When C7Si6V (space group R3m, no. 160) is calculated with GGA-PBE, the highest spin moment of any atom is 0.760 μB.

We ran DFT-LDA on a freestanding sheet of nickel dibromide (NiBr2) (on the lattice of NiCl2) and found that its highest spin moment of any atom is 1.260 μB.